Simulation summary

Formula & Space group & Case & Method & Remark & Result \\
\hline
niobium trialuminide (NbAl3) & I4/mmm, tetragonal & substitutional Mg impurity at the Al site, lowest-energy inequivalent site & RPBE on r²SCAN geometries & not checked against measurements & solution energy (against bulk Mg and bulk Al) 0.83 eV \\
CCHCHCHCHC on Al/Ru-terminated RuAl(110) & - & - & RPBE//rev-vdW-DF2 & the same calculation in rev-vdW-DF2 missed its lab check & formation energy (against CH4(g) and H2(g)) 7.81 eV \\
reaction MoCl5(NiPr2)(g) → MoCl5(g) + NiPr2(g) & - & - & B2GP-PLYP-D3(BJ)//ωB97X-D3(BJ) & not checked against measurements & bond dissociation energy at 0 K 1.18 eV \\
amorphous In-Ga oxide (In:Ga = 3:1) & - & O atom (of those within 4 Å) whose 1s level changes most at interstitial H (charge -1) & r2SCAN & such values missed their lab check; a learned potential made the glass; some sites may ionize in a larger cell; some sites aren't minima in HSE06; some sites include a lasting rearrangement of the glass; most sites probably have a lower form & size of the quadrupole coupling C_Q of ¹⁷O (mean over 34 sites) 3.83 MHz; size of the quadrupole coupling C_Q of ¹⁷O (lowest of 34 sites) 1.04 MHz; size of the quadrupole coupling C_Q of ¹⁷O (highest of 34 sites) 6.30 MHz; scatter (1σ) of the size of the quadrupole coupling C_Q of ¹⁷O (over 34 sites) 1.46 MHz; size of the quadrupole coupling C_Q of ¹⁷O (mean over the 8 sites where it's bonded to 2 In and 1 Ga) 4.76 MHz; size of the quadrupole coupling C_Q of ¹⁷O (mean over the 10 sites where it's bonded to 3 In) 4.09 MHz \\
hydroxylated α-Al2O3(0001) with a bridging OH density of 15.3 nm⁻² & - & band of the bend of OH bonded to two Al and Ru (mixed with the bend of OH bonded to two Al; the 3rd highest in wavenumber of 3 such; 2 modes per cell) at the reacting site after the step O-H* + RuCp2 → O-Ru(C5H5)* + CpH, 1.4 nm² per periodic cell & r²SCAN+rVV10 & such values missed their lab check in r2SCAN+rVV10; the product may have lower forms & harmonic wavenumber (intensity-weighted mean) 885 cm-1 \\
monoclinic hafnium oxide & P21/c, monoclinic & substitutional F impurity at the O site next to a substitutional S impurity at the O site, charge 0, spin 1/2, on the O site with 3 Hf at a mean 2.08 Å and the O site with 3 Hf at a mean 2.08 Å, about C1 symmetry, nucleus: S with 4 Hf at 2.40 to 3.03 Å, 1 F at 2.63 Å and 2 O at 2.73 to 2.75 Å, part of the defect, 2.4 Å from the atom with the most spin & r²SCAN on HSE06 geometries & this charge is never the stable one; the isotropic part lacks core polarization & isotropic ³³S hyperfine coupling a -3.35 MHz; axial ³³S hyperfine coupling b (A∥ = a + 2b) 0.42 MHz \\
amorphous In-Zn oxide (In:Zn = 2:1) & - & O atom (neighbours Zn at 1.94 Å (which has 4 O), Zn at 1.95 Å (4 O), In at 2.01 Å (5 O); 2.44 Å from the defect) at an O vacancy holding two H (charge 0; as two H on metals; the missing O was bonded to 1 In and 2 Zn; nearest metals Zn at 2.0 Å, In at 2.1 Å, Zn at 2.3 Å, In at 3.4 Å and In at 3.4 Å) & r2SCAN & such values missed their lab check; a learned potential made the glass & quadrupole coupling C_Q of ¹⁷O 5.34 MHz; field-gradient asymmetry η 0.52 \\
disilicon dinitride oxide (Si2N2O) & Cmc21, orthorhombic & Ag diffusing interstitially, path: the lowest for long-range travel along one line, charge +1 & HSE06 & not checked against measurements & lowest principal value of the saddle's elastic dipole less the ground state's orientation average (positive if it expands the crystal) 1.3 eV; middle principal value of the saddle's elastic dipole less the ground state's orientation average (positive if it expands the crystal) 1.8 eV; highest principal value of the saddle's elastic dipole less the ground state's orientation average (positive if it expands the crystal) 9.5 eV \\
dissociation of [Ce(C2H6O7P2)(OH)(H2O)5]⁺ into [Ce(C2H5O7P2)(OH)(H2O)4], H2O and H⁺ in water & - & ligand, in any protonation state: 1-hydroxyethane-1,1-diphosphonate & LC-ωPBE-D3(BJ)/SMD//B3LYP-D4 with no outer waters and a literature proton hydration energy & the same calculation in ωB97M-V/SMD missed its lab check; the method's mean absolute error on like measurements is 4.1 log units & pKa at 25 °C 3.0 \\
alpha-cristobalite SiO2 (101) surface carrying 4.9 × 10¹⁴ single silanols/cm² & - & band of the antisymmetric C-H stretch of CH3 bonded to N (the higher in wavenumber of 2 such; 2 modes per cell) at the reacting site before the step O-Hf(C5H5)(NMe2)(OH)* + H2O → O-Hf(C5H5)(OH)2* + HNMe2 (earlier: HfCp(NMe2)3 binds at O-H and loses NMe2 as HNMe2, then H2O replaces the grafted group's NMe2 with OH, releasing HNMe2), 1.6 nm² per periodic cell & PBEsol & such values missed their lab check in r2SCAN+rVV10 & harmonic wavenumber (intensity-weighted mean) 3019 cm-1 \\
SnS-type PbGeSSe monolayer with an upper Ge–S sublayer and a lower Pb–Se sublayer & - & undisplaced configuration, polar-phase lattice constants & LDA & not checked against measurements & energy relative to the polar form 245.11 meV per 4-atom cell \\
SiO2 on polar GaN surfaces & - & Si atom (bonded to 3 O at 1.54 to 1.57 Å; 2.4 Å from the defect's centre; 2.3 Å into the amorphous SiO2 from the interface at the Ga face (0001) of GaN) at an O vacancy (charge +2; 0.7 Å into the amorphous SiO2 from the interface at the Ga face (0001) of GaN) in a stack & r²SCAN ΔSCF on HSE06 geometries & atoms' shifts narrowly missed their lab check; one small model of the interface; a final state kept from drawing electrons into an empty level; the frozen core made Si's shifts 12% too large in test molecules & core-level Si 2p binding-energy shift (relative to the same atom without the defect) 2.45 eV \\